1. HfO2/GaN(0001) interface, Hf atom (bonded to 5 O at 1.90 to 2.23 Å and 1 Ga at 2.96 Å; 1.9 Å from the defect's centre; 1.9 Å into the amorphous HfO2 from the interface at the Ga face (0001) of GaN) at an O vacancy (charge 0; 2.5 Å into the amorphous HfO2 from the interface at the Ga face (0001) of GaN) in a stack: r2SCAN ΔSCF on HSE06 geometries (remark: atoms' shifts narrowly missed their lab check; one small model of the interface; atoms move off their sites; the frozen core made Hf's shifts 21% too large in test molecules) core-level Hf 4f binding-energy shift (relative to the mean line inside the amorphous HfO2 without the defect) -0.38 eV
2. amorphous HfO2/amorphous InGa3Zn2O8 heterostructure, Hf atom (bonded to 6 O at 2.01 to 2.31 Å and 2 F at 2.24 to 2.52 Å; bonded to the added F; 0.2 Å into the amorphous HfO2 from the interface) at an O vacancy with added 2 F (charge 0; 1.4 Å into the amorphous HfO2 from the interface) in a stack: PBEsol ΔSCF on HSE06 geometries (remark: atoms' shifts narrowly missed their lab check; one small model of the interface; includes a wider rearrangement of the stack; the frozen core made Hf's shifts 21% too large in test molecules) core-level Hf 4f binding-energy shift (relative to the same atom without the defect) 0.27 eV, initial-state part of the Hf 4f shift (relative to the same atom without the defect) 0.25 eV, final-state (screening) part of the Hf 4f shift (relative to the same atom without the defect) 0.02 eV